First-principles data

Ta2NbSi3C6 (P3m1)
functional: DFT (PBEsol)
remark: without LO-TO splitting
highest-frequency Γ mode without LO–TO splitting: 776 1/cm

Mg5Se2Te3 (I-4m2), +0.8% uniaxial strain parallel to [001]
functional: r2SCAN meta-GGA
lattice constant a: 4.429 Å
lattice constant c: 31.22 Å
ρ: 3.590 g/cm^3
⟨dNN⟩: 2.695 Å
shortest Se–neighbor distance in the first coordination shell: 2.607 Å
largest Se–ligand distance in the first coordination shell: 2.615 Å

CaZn2H3O3F3 (Cm)
functional: r2SCAN meta-GGA
formation energy per atom: -2.13 eV/atom

Y2PSb (P4/mmm)
functional: DFT-LDA
bulk modulus B: 82 GPa

Ga5Al2As4Sb3 (R3m), -1.5% biaxial strain parallel to (10-10)
functional: DFT (PBEsol)
calculated Eg: 0.00 eV

MoN (P63/mmc), +2.4% biaxial strain in the (10-10) plane
functional: PET-OMAD-S (machine-learned potential)
minimum optical phonon frequency ω_min at the Γ point (imaginary modes negative): 103.0 1/cm

Sc2AlGaN4 (C2/m)
functional: BLYP
calculated Eg (direct): 1.751 eV

Nb3V3C5N (P4/mmm)
functional: HSE06 hybrid DFT
average DOS within approximately ±0.4 eV of the Fermi level: 0.420 states/eV per atom